Calculated properties

Crystal & System & Functional & Result \\
\hline
gaseous ZnEt2(AsH3) & name: (arsine)diethylzinc & ωB97M-V without VV10//ωB97X-D3(BJ) & dipole moment 1.32 D \\
gaseous YFCl2 & - & PBE0-D3(BJ) & dipole moment 0.65 D; HOMO energy -9.06 eV; calculated HOMO-LUMO gap 6.38 eV; zero-point energy 9.4 kJ/mol; standard entropy at 298 K 340 J/(mol K); harmonic wavenumber of the strongest infrared band 606 cm-1 \\
gaseous Ge(SiMe3)4 & - & PBE0-D3(BJ) & dipole moment 0.00 D; HOMO energy -6.60 eV; calculated HOMO-LUMO gap 6.25 eV; zero-point energy 1174.5 kJ/mol; standard entropy at 298 K 816 J/(mol K); harmonic wavenumber of the strongest infrared band 859 cm-1 \\
gaseous Sc(NHMe)3 & - & PBE0-D3(BJ) & dipole moment 0.43 D; HOMO energy -6.01 eV; calculated HOMO-LUMO gap 5.02 eV; zero-point energy 417.8 kJ/mol; standard entropy at 298 K 455 J/(mol K); harmonic wavenumber of the strongest infrared band 2984 cm-1 \\
gaseous HfBr(NMe2)3 & - & PBE0-D3(BJ) & dipole moment 3.23 D; HOMO energy -6.46 eV; calculated HOMO-LUMO gap 6.08 eV; zero-point energy 643.3 kJ/mol; standard entropy at 298 K 568 J/(mol K); harmonic wavenumber of the strongest infrared band 2977 cm-1 \\
isolated neutral K–Mn atom pair & lowest electronic state found, positive if the Mn end is positive & scalar-relativistic r2SCAN & dipole moment (3 Å apart) -1.81 D; dipole moment (3.25 Å apart) -2.44 D \\
gaseous GeH3I & - & PBE0-D3(BJ) & dipole moment 1.73 D; HOMO energy -7.57 eV; calculated HOMO-LUMO gap 6.30 eV; zero-point energy 62.4 kJ/mol; standard entropy at 298 K 284 J/(mol K); harmonic wavenumber of the strongest infrared band 814 cm-1 \\
gaseous AsO2Br & name: bromodioxoarsenic & ωB97M-V without VV10//ωB97X-D3(BJ) & dipole moment 2.48 D \\